DFT results

crystal, case, method, remark, result
interstitial H near the interface of Si2N2O on Si(001), "0.8 Å into the amorphous Si2N2O from interface 1, bonded to 1 Si at charge +1, bonded to 1 Si at charge -1", HSE06, one site in one model; this method missed its lab check, "isotropic Si-29 hyperfine coupling constant of the atom with the largest spin density, charge state 0 -315.4 MHz"
a Si vacancy near the interface of Si3N4 on Si(111), "7.0 Å into the Si from interface 1, at a site bonded to 4 Si", HSE06, one site in one model; this method missed its lab check, "isotropic Si-29 hyperfine coupling constant of the atom with the largest spin density, charge state -1 -446.3 MHz"
Si_C near the 4H-SiC(1-100)/SiO2 interface, "in 4H-SiC, d = 5.6 Å from interface 2, site CN = 4 (Si)", HSE06, one site in one model; this method missed its lab check, "isotropic Si-29 hyperfine coupling constant of the atom with the largest spin density, charge state +1 -5.2 MHz"
an O vacancy with added NH near the interface of HfO2/SiO2 on Si(001) (model 2), "0.0 Å into the Si from interface 1, the upper (001) face of Si against SiO2", HSE06, one site in one model; the passivant doesn't stay bonded at the defect; this method missed its lab check, "isotropic Si-29 hyperfine coupling constant of the atom with the largest spin density, charge state -1 -169.1 MHz"
an O vacancy with added H near the interface of amorphous Al2O3 on amorphous SiO2, 1.2 Å into the amorphous Al2O3 from interface 2, HSE06, one site in one model; the passivant doesn't stay bonded at the defect; this method missed its lab check, "isotropic Si-29 hyperfine coupling constant of the atom with the largest spin density, charge state +2 -1435.8 MHz"
oxygen vacancy near the SiO2/GaN(1-100) interface, "site in the amorphous SiO2 film, 2.3 Å off interface 1, CN = 2 (Si)", HSE06, one site in one model; this method missed its lab check, "isotropic Si-29 hyperfine coupling constant of the atom with the largest spin density, charge state +1 -1036.2 MHz"
N on Si's site near the interface of pseudomorphic Si0.75Ge0.25 on Si(001), "2.4 Å into the Si from interface 1, at a site bonded to 4 Si", HSE06, one site in one model; this method missed its lab check, "isotropic Si-29 hyperfine coupling constant of the atom with the largest spin density, charge state 0 -244.3 MHz"
near-interface Ge vacancy in SiO2/Si0.75Ge0.25(110) (Si0.75Ge0.25 pseudomorphic to Si), "interface 1, 2.8 Å into Si0.75Ge0.25, 4×Si coordination", HSE06, one site in one model; the defect moves or rebonds away from this site; its rebonding leaves an atom further out short of a bond; this method missed its lab check, "isotropic Si-29 hyperfine coupling constant of the atom with the largest spin density, charge state -3 -655.2 MHz"